## Si vacancy near the interface of SiO$_{2}$ on the (1$\bar{1}$00) face of 4H-SiC, 4H-SiC, 0.2 Å in from interface 2, bonding 3 C + 1 O
TASK results
remark: one site in one model; the defect moves or rebonds away from this site; the same calculation in HSE06 missed its lab check
thermodynamic transition level ε(+2/+1) relative to the 4H-SiC valence band maximum: 0.84 eV
thermodynamic transition level ε(+1/0) relative to the 4H-SiC valence band maximum: 1.39 eV
thermodynamic transition level ε(0/-2) relative to the 4H-SiC valence band maximum: 1.39 eV